crystal & space group & case & functional & remark & result \\
\hline
Mg3Y3Pt2Al & P-62m & (10-10) surface, 19.3 Å film & rVV10 & doubtful & mean density of states in a window of roughly ±0.2 eV centred on E$_{F}$ 0.752 states/eV per atom \\
WPt12 & Im-3 & (001) surface, 11.1 Å film & HSE06 & - & mean density of states in a window of roughly ±0.2 eV centred on E$_{F}$ 0.745 states/eV per atom \\
trigonal ScHf$_{2}$N$_{3}$ & P$\bar{3}$m1, #164 & - & PBEsol & - & mean density of states in a window of roughly ±0.2 eV centred on E$_{F}$ 0.249 states/eV per atom; Voigt–Reuss–Hill shear modulus 178.9 GPa; modulus of elasticity (Hill average) 435.6 GPa; C$_{11}$ 489.6 GPa; C$_{12}$ 133.8 GPa; C$_{13}$ 150.9 GPa \\
Ir3PtAl4 & P4/mmm & - & r2SCAN+SOC & - & mean density of states in a window of roughly ±0.2 eV centred on E$_{F}$ 0.176 states/eV per atom \\
rhombohedral RbEuS$_{2}$ & R$\bar{3}$m, #166 & - & r2SCAN & - & mean density of states in a window of roughly ±0.2 eV centred on E$_{F}$ 0.555 states/eV per atom; mean Fermi speed 1.429 10⁵ m/s; spin polarization near the Fermi level 99.99 %; largest on-site spin moment 6.100 μ_B \\
WCr$_{2}$ & - & (001)-oriented film, about 13 Å thick & LDA & - & mean density of states in a window of roughly ±0.2 eV centred on E$_{F}$ 0.940 states/eV per atom; spin polarization near the Fermi level -10.69 %; largest on-site spin moment 1.601 μ_B \\
orthorhombic MgZrNi$_{2}$ & Amm2, #38 & - & TASK & - & mean density of states in a window of roughly ±0.2 eV centred on E$_{F}$ 0.601 states/eV per atom; mean Fermi speed 3.581 10⁵ m/s \\
hexagonal ZrNiSi (11$\bar{2}$0) & P6$_{3}$mc, #186 & 6.0 Å film & HSE06 & doubtful: the cells may differ in a second way, such as a distortion that only some of them made, so their differences needn't come from the stated change & mean density of states in a window of roughly ±0.2 eV centred on E$_{F}$ 0.438 states/eV per atom \\
tetragonal Ir$_{3}$Rh$_{2}$ (1 1 0) & I4/mmm, #139 & 5.7 Å film & HSE06 & - & mean density of states in a window of roughly ±0.2 eV centred on E$_{F}$ 0.964 states/eV per atom \\
orthorhombic LaGa$_{4}$Al (1 1 0) & Cmcm, #63 & 8.6 Å film & LDA & doubtful & mean density of states in a window of roughly ±0.2 eV centred on E$_{F}$ 0.296 states/eV per atom \\
orthorhombic TaW$_{5}$Mo (0 1 0) & Fmm2, #42 & 11.2 Å film & r2SCAN+SOC & - & mean density of states in a window of roughly ±0.2 eV centred on E$_{F}$ 0.562 states/eV per atom \\
orthorhombic Hf$_{3}$CuC (1 1 0) & Cmcm, #63 & 6.3 Å film & HSE12 & - & mean density of states in a window of roughly ±0.2 eV centred on E$_{F}$ 0.426 states/eV per atom \\
tetragonal Zr$_{4}$VN$_{4}$ & I4/m, #87 & - & r2SCAN+rVV10 & - & mean density of states in a window of roughly ±0.2 eV centred on E$_{F}$ 0.371 states/eV per atom \\
AuSnAs & - & (11$\bar{2}$0)-oriented film, about 8 Å thick (on the ordered crystal's own axes) & PBEsol & - & mean density of states in a window of roughly ±0.2 eV centred on E$_{F}$ 0.458 states/eV per atom \\
Hf6ZnSn2 & - & (10-10) film, about 13 Å thick (on the ordered crystal's own axes), with Pb for the outermost Sn & PBEsol & doubtful: the average over energy may be far from the value at the Fermi level itself, and can even change the other way & mean density of states in a window of roughly ±0.2 eV centred on E$_{F}$ 1.056 states/eV per atom \\
ZrPd$_{2}$Cu & - & (100)-oriented film, about 8 Å thick ({110} on the underlying tetragonal axes) & HSE06 & - & mean density of states in a window of roughly ±0.2 eV centred on E$_{F}$ 0.694 states/eV per atom \\
tetragonal Hf$_{4}$ZrRh (1 1 0) & P4/mmm, #123 & 4.5 Å film & rMS-RPBEl & - & mean density of states in a window of roughly ±0.2 eV centred on E$_{F}$ 1.020 states/eV per atom \\
monoclinic Zr$_{3}$Ru$_{2}$Si$_{4}$ (0 1 0) & C2/m, #12 & 6.0 Å film & PBEsol & - & mean density of states in a window of roughly ±0.2 eV centred on E$_{F}$ 0.800 states/eV per atom \\
La2Cu3Ga6 & P-62m & (10-10) surface, 13.1 Å film & PBEsol & - & mean density of states in a window of roughly ±0.2 eV centred on E$_{F}$ 0.572 states/eV per atom \\
cubic Rb$_{2}$NbCl$_{6}$ (1 1 1) & Fm$\bar{3}$m, #225 & 5.7 Å film & r2SCAN & - & mean density of states in a window of roughly ±0.2 eV centred on E$_{F}$ 1.321 states/eV per atom \\
monoclinic NbTi$_{2}$SnS$_{8}$ & C2, #5 & two-dimensional (2D) nanosheet, 2 layers & r2SCAN & - & mean density of states in a window of roughly ±0.2 eV centred on E$_{F}$ 0.343 states/eV per atom \\
tetragonal Sc$_{4}$AsTe$_{3}$ (1 0 0) & I4/mmm, #139 & 11.4 Å film & HSEsol & - & mean density of states in a window of roughly ±0.2 eV centred on E$_{F}$ 0.552 states/eV per atom \\
orthorhombic LaRhIn$_{2}$ (0 0 1) & Cmcm, #63 & 15.8 Å film & BEEF-vdW & - & mean density of states in a window of roughly ±0.2 eV centred on E$_{F}$ 0.582 states/eV per atom \\
rhombohedral Ru$_{6}$Pt (0001) & R$\bar{3}$m, #166 & 15.4 Å film & r2SCAN & - & mean density of states in a window of roughly ±0.2 eV centred on E$_{F}$ 1.075 states/eV per atom \\